DFT results

formula	space group	functional	T_N used for spin dynamics [K]	highest magnon frequency at 300 K [THz]	linewidth of the highest-frequency magnons at 300 K [THz]
As1 Li1 Mn1	P4/nmm	UppASD on a fit to orders in HSE06	448	25.1	2.8